Calculated properties

At the PBEsol level, neutral antisite Na on the Y sublattice (NaY) (site 2 of 2) in Y₂LiNaO₄ (No. 4) (32 atoms per supercell) shows a total spin moment per cell of 1.999 Bohr magnetons and a largest local spin magnetic moment μ_spin of 0.173 Bohr magnetons.
At the WC level, a neutral La vacancy (site 2 of 2) in SrLa2P2Cl2 (Cc) (28-atom cell) (remark: doubtful) shows a total spin moment per cell of 0.443 Bohr magnetons and a largest local spin magnetic moment μ_spin of 0.041 Bohr magnetons.
According to RPBE, N at the O position (NO) in alpha-cristobalite germanium(IV) oxide (1 in every 16 substituted) has a total spin moment per cell of 1 Bohr magnetons and a largest local spin magnetic moment μ_spin of 0.587 Bohr magnetons.
At the revPBE level, In substituting for Sn (next to 4 Sn) in Sn2SiGe3 (P3m1) (1 in 12) (remark: doubtful) shows a total spin moment per cell of 0.298 Bohr magnetons and a largest local spin magnetic moment μ_spin of 0.038 Bohr magnetons.
According to WC, La substituting for Ba (12-fold site) in Ba3SrNb2O9 (P-3m1) (1 in 6) (remark: doubtful) has a total spin moment per cell of 0.500 Bohr magnetons and a largest local spin magnetic moment μ_spin of 0.074 Bohr magnetons.
According to PBE, C at the N position (CN) (site 4 of 6) in Al₂Ga₃InN₆ (No. 156) (dopant: C, 5.56%) (remark: doubtful) has a total spin moment per cell of 0.115 Bohr magnetons and a largest local spin magnetic moment μ_spin of 0.031 Bohr magnetons.
At the PBEsol level, P at the S position (PS) in YKS₂ (No. 166) (1 in every 26 substituted) shows a total spin moment per cell of 1 Bohr magnetons and a largest local spin magnetic moment μ_spin of 0.504 Bohr magnetons.
At the PBE level, Al at the Zn position (AlZn) in ZnYNaN₂ (No. 107) (1 in every 5 substituted) shows a total spin moment per cell of 0.969 Bohr magnetons and a largest local spin magnetic moment μ_spin of 0.065 Bohr magnetons.
According to PBEsol, a neutral Hf vacancy (VHf) in hafnium zirconate (HfZrO₄) (No. 88) (24 atoms per supercell) has a total spin moment per cell of 4 Bohr magnetons.
According to r2SCAN+rVV10, neutral antisite Se on the Mo sublattice (SeMo) (next to 6 S) in WMoS₃Se (No. 156) (36 atoms per supercell) has a total spin moment per cell of 0.080 Bohr magnetons and a largest local spin magnetic moment μ_spin of 0.035 Bohr magnetons.
According to PBE, a neutral H interstitial in Ge3Si (P-1) (32-atom cell) (remark: doubtful) has a total spin moment per cell of 0.333 Bohr magnetons and a largest local spin magnetic moment μ_spin of 0.050 Bohr magnetons.
According to LDA, Si at the B position (SiB) (site 1 of 2) in boron nitride (BN) (No. 156) (doped at 1 in 18, biaxially strained by +1% in the (0001) plane) has a total spin moment per cell of 1 Bohr magnetons and a largest local spin magnetic moment μ_spin of 0.699 Bohr magnetons.